ZrTiAs2 (R-3m)
functional: r²SCAN
density of electronic states g(E) within roughly 0.2 eV on either side of the Fermi level: 0.624 states/eV per atom
average electron speed at the Fermi level: 4.337 10⁵ m/s
direction-averaged Drude plasma frequency: 4.660 eV
ωp (basal plane): 4.688 eV
Drude plasma frequency for light polarized along c: 4.605 eV
direction-averaged resistivity scaling figure of merit (ρ0λ): 11.88 10⁻¹⁶ Ω m²

Ti2CGe MAX phase, biaxially strained by +1% in the (10-10) plane
functional: r2SCAN+D3(BJ)-ATM
density of electronic states g(E) within roughly 0.2 eV on either side of the Fermi level: 0.391 states/eV per atom
strain energy: 2.971 meV atom⁻¹
mean in-plane stress σ∥ (positive = tensile): 3.531 GPa

Zn2Sc6O (Fm-3m)
functional: WC
density of electronic states g(E) within roughly 0.2 eV on either side of the Fermi level: 0.831 states/eV per atom

La4RuZn (Cmmm)
functional: HSEsol
density of electronic states g(E) within roughly 0.2 eV on either side of the Fermi level: 1.199 states/eV per atom

Ti4O (Pm-3m)
functional: TM
density of electronic states g(E) within roughly 0.2 eV on either side of the Fermi level: 0.744 states/eV per atom

Mo4Ag (I4/m)
functional: HSE
density of electronic states g(E) within roughly 0.2 eV on either side of the Fermi level: 0.754 states/eV per atom

TaIr (P4/mmm), uniaxial ε_[100] = +1.5%, ε⊥ = 0
functional: HSE
density of electronic states g(E) within roughly 0.2 eV on either side of the Fermi level: 0.619 states/eV per atom
average electron speed at the Fermi level: 7.286 10⁵ m/s
strain energy: 4.366 meV atom⁻¹
axial stress under uniaxial loading (tensile positive): 6.584 GPa

YNiHgGe2 (I-4m2), +2.25% biaxial strain in the (001) plane, other dimensions held
functional: r2SCAN-L
density of electronic states g(E) within roughly 0.2 eV on either side of the Fermi level: 0.287 states/eV per atom
strain energy: 9.805 meV atom⁻¹
mean in-plane stress σ∥ (positive = tensile): 3.918 GPa